Computed values

Calculations on NiBa2C2 (space group P-3m1) with r2SCAN yield a magnetic moment of 0.2 μB per atom.